When the reaction O-H* + Ru(EtCp)2 → O-Ru(EtCp)* + EtCpH (Ru(EtCp)2 = bis(ethylcyclopentadienyl)ruthenium) at a full inhibitor layer of (dimethylamino)trimethylsilane (bound by SiMe3(NMe2) + H* → SiC3H9* + C2H7N; 3.1 per nm²) on hydroxylated (-111) surface of monoclinic HfO2 with terminal and bridging OH coverages of 2.3 and 2.3 nm⁻², respectively (supercell area of 1.31 nm²) is calculated with rev-vdW-DF2//r2SCAN+rVV10 (remark: not checked against measurements; from a constrained structure, not a true saddle), the TS energy relative to separated reactants is 5.77 eV and the change in transition-state energy due to the inhibitor (inhibited − uninhibited, most favorable site on each) is 4.66 eV. We ran optB88-vdW//r2SCAN+rVV10 on the reaction O-H* + MoCl5 → O-MoCl4* + HCl at a full inhibitor layer of (dimethylamino)trimethylsilane (bound by SiMe3(NMe2) + H* → SiC3H9* + C2H7N; 2.7 per nm²) on amorphous MoO3 with 4.1 OH per nm² (a model of molybdenum's native oxide) (1.46 nm² cell) (remark: not checked against measurements; a surface atom is drawn up, over an unknown barrier; from a constrained structure, not a true saddle; may be too low, as electrons probably enter the slab's coarsely sampled conduction band; one patch of a glass that a learned potential made; the true top may be higher) and found that its TS energy relative to separated reactants is -0.46 eV, its Ea from the adsorbed state is 0.40 eV and its change in transition-state energy due to the inhibitor (inhibited − uninhibited, most favorable site on each) is -0.02 eV. We ran optB88-vdW//r2SCAN+rVV10 on the reaction [C6H6N]* + ZrCl4 → Cl* + [C6H6N]ZrCl3* at a full inhibitor layer of aniline (bound by aniline → C6H6N* + ½ H2; 2.7 per nm²) on bare W(110) surface (supercell area of 1.48 nm²) (remark: not checked against measurements; from a constrained structure, not a true saddle) and found that its TS energy relative to separated reactants is -0.75 eV. We ran rev-vdW-DF2//r2SCAN+rVV10 on the reaction [C5H14NSi]* + Hf(NMe2)4 → NMe2* + [C5H14NSi]Hf(NMe2)3* (Hf(NMe2)4 = tetrakis(dimethylamido)hafnium) at a full inhibitor layer of (dimethylamino)trimethylsilane (bound by SiMe3(NMe2) → SiC5H14N* + ½ H2; 2.0 per nm²) on bare Rh(111) (0.99 nm² cell) (remark: not checked against measurements; from a constrained structure, not a true saddle; its electronic state is in doubt; r2SCAN+rVV10's magnetism here may be an artefact) and found that its TS energy relative to separated reactants is 3.13 eV and its Ea from the adsorbed state is 3.99 eV. When the reaction Co(C5H5)* + H2 → CoH(C5H5)* + H* (with that H on an atom that held the fragment) on Cu2O(100) with 5.6 bridging OH per nm² (a model of copper's native oxide), carrying the product of O-H* + CoCp2 → O-Co(C5H5)* + CpH (1.43 nm² cell) is calculated with HSE06-D3(BJ)//r2SCAN+rVV10 (remark: not checked against measurements; a spin crossing wasn't calculated; the precursor's own reaction is doubtful), the TS energy relative to separated reactants is 0.78 eV. When the reaction O-H* + ZnEt2 → O-ZnEt* + C2H6 (ZnEt2 = diethylzinc) at a full inhibitor layer of (dimethylamino)trimethylsilane (bound by SiMe3(NMe2) + H* → SiC3H9* + C2H7N; 2.7 per nm²), less one molecule per cell, on amorphous Al2O3 with 7.2 OH per nm² (1.11 nm² cell) is calculated with r2SCAN+rVV10 (remark: not checked against measurements; one patch of a glass that a learned potential made; the slab has a lower form), the TS energy relative to separated reactants is -0.79 eV, the Ea from the adsorbed state is 0.43 eV, the change in transition-state energy due to the inhibitor (inhibited − uninhibited, most favorable site on each) is -0.08 eV, the ΔE, separated reactants → adsorbed products is -2.59 eV and the ΔE_rxn (separated reactants → separated products) is -2.18 eV. When the reaction [C7H5O2]* + MoO2Cl2 → Cl* + [C7H5O2]MoO2Cl at a full inhibitor layer of benzoic acid (bound by PhCOOH + OH* → C7H5O2* + H2O; 3.4 per nm²) on amorphous SiO2 surface with an OH density of 4.1 nm⁻² (supercell area of 1.45 nm²) is calculated with rev-vdW-DF2//r2SCAN+rVV10 (remark: not checked against measurements; a higher saddle may lie on the way; from a constrained structure, not a true saddle; one patch of a glass that a learned potential made; the slab has a lower form), the TS energy relative to separated reactants is 1.16 eV and the Ea from the adsorbed state is 1.51 eV. We ran HSE06-D3(BJ)//r2SCAN+rVV10 with a ωB97M-V cluster correction on the reaction Si-H* + RuCp2 → Si-Ru(C5H5)* + CpH (RuCp2 = bis(cyclopentadienyl)ruthenium) on (2×1)-reconstructed Si(100) with each dimer capped by one NH2 and one H (NH2 groups all on the same side of the row) (supercell area of 1.18 nm²) (remark: r2SCAN+rVV10 missed its lab check on barriers) and found that its TS energy relative to separated reactants is 1.99 eV. When the reaction Ir(MeCp)(chd) → Ir(chd)* + MeCp* (Ir(MeCp)(chd) = (1,3-cyclohexadiene)(methylcyclopentadienyl)iridium) on bare Ru(0001) (1.01 nm² cell) is calculated with rev-vdW-DF2//r2SCAN+rVV10 (remark: r2SCAN+rVV10 missed its lab check on barriers; a higher saddle may lie on the way; crowded by its periodic images), the TS energy relative to separated reactants is -2.98 eV. When the reaction Ru(acac)2(CO)2 → C12H13O6Ru* + H* (by C-H scission; Ru(acac)2(CO)2 = bis(acetylacetonato)dicarbonylruthenium) on bare Co(0001) surface (supercell area of 1.47 nm²) is calculated with RPBE//r2SCAN+rVV10 (remark: r2SCAN+rVV10 missed its lab check on barriers; a higher saddle may lie on the way; an unconfirmed saddle), the TS energy relative to separated reactants is 2.78 eV. When the reaction O-H* + Ru(tmm)(CO)3 → O-Ru(CO)3(tmm·H)* (Ru(tmm)(CO)3 = tricarbonyl(trimethylenemethane)ruthenium) at a full inhibitor layer of (dimethylamino)trimethylsilane (bound by SiMe3(NMe2) + H* → SiC3H9* + C2H7N; 3.3 per nm²), less one molecule per cell, on Si0.5Ge0.5(100) with OH on each dimer's Si and H on its Ge, on alternate sides of the row (supercell area of 1.22 nm²) is calculated with HSE06-D3(BJ)//r2SCAN+rVV10 (remark: not checked against measurements; one random arrangement of the alloy), the TS energy relative to separated reactants is 1.00 eV, the Ea from the adsorbed state is 1.59 eV, the change in transition-state energy due to the inhibitor (inhibited − uninhibited, most favorable site on each) is 0.58 eV and the ΔE, separated reactants → adsorbed products is -0.05 eV. We ran r2SCAN+rVV10 on the reaction Ru(dmpd)2 → C14H21Ru* + H* (by C-H scission; Ru(dmpd)2 = bis(2,4-dimethylpentadienyl)ruthenium) at a full inhibitor layer of aniline (bound by aniline → C6H6N* + ½ H2; 5.4 per nm²) on bare Cu(111) surface (supercell area of 1.48 nm²) (remark: not checked against measurements; a surface atom is drawn up, over an unknown barrier; from a constrained structure, not a true saddle) and found that its TS energy relative to separated reactants is 3.34 eV, its Ea from the adsorbed state is 3.86 eV and its change in transition-state energy due to the inhibitor (inhibited − uninhibited, most favorable site on each) is 3.33 eV. We ran optB88-vdW//r2SCAN+rVV10 on the reaction HfCp2Me2 → C12H15Hf* + H* (by C-H scission; HfCp2Me2 = bis(cyclopentadienyl)dimethylhafnium) on bare Mo(110) (1.12 nm² cell) (remark: r2SCAN+rVV10 missed its lab check on barriers; a lower path may exist; other bonds change too; the saddle may be that of another motion) and found that its TS energy relative to separated reactants is -0.89 eV. We ran optB88-vdW//r2SCAN+rVV10 on the reaction Ru(tmm)(CO)3 → Ru(tmm)(CO)2* + CO (Ru(tmm)(CO)3 = tricarbonyl(trimethylenemethane)ruthenium) at a full inhibitor layer of 1,2-ethanedithiol (bound by ethanedithiol + NH2* → C2H5S2* + NH3; 3.4 per nm²) on amorphous Si3N4 with 4.3 NH2 and 4.3 NH per nm² (1.16 nm² cell) (remark: not checked against measurements; its edge-sharing tetrahedra may be unusually reactive; one patch of a glass that a learned potential made; the reference layer relaxed to a lower form; the slab has a lower form) and found that its TS energy relative to separated reactants is 1.60 eV, its change in transition-state energy due to the inhibitor (inhibited − uninhibited, most favorable site on each) is 0.89 eV, its ΔE, separated reactants → adsorbed products is 1.55 eV and its ΔE_rxn (separated reactants → separated products) is 1.54 eV. We ran rev-vdW-DF2//r2SCAN+rVV10 on the reaction [C6H6N]* + RuCpEt(CO)2 → [C6H6N]Ru(C5H5)Et(CO)* + CO (RuCpEt(CO)2 = dicarbonyl(cyclopentadienyl)(ethyl)ruthenium) at a full inhibitor layer of aniline (bound by aniline → C6H6N* + ½ H2; 4.5 per nm²), less one molecule per cell, on clean (100) surface of TiN (supercell area of 1.78 nm²) (remark: not checked against measurements; from a constrained structure, not a true saddle) and found that its TS energy relative to separated reactants is 2.73 eV and its Ea from the adsorbed state is 3.30 eV. We ran RPBE//r2SCAN+rVV10 on the reaction O-H* + HfCpCl3 → O-Hf(C5H5)Cl2* + HCl (HfCpCl3 = trichloro(cyclopentadienyl)hafnium) on disordered RuO2 layer on Ru(0001), with 3.8 OH per nm² (a model of ruthenium's native oxide) (supercell area of 1.57 nm²) (remark: r2SCAN+rVV10 missed its lab check on barriers; a higher saddle may lie on the way; its electronic state is in doubt; one patch of a glass that a learned potential made; other bonds change too) and found that its TS energy relative to separated reactants is 2.08 eV.